Calculated properties

We ran HISS on an H interstitial defect near the SiO2–GaN(1-100) interface (distance to interface 1 = 4.6 Å, in a-SiO2, CN(O) = 1 at q = +1, CN(Si) = 1 at q = -1) (remark: one site in one model; shallow levels aren't counted; its depth differs with its charge) and found that its stable charge across the gap of GaN is 1 e.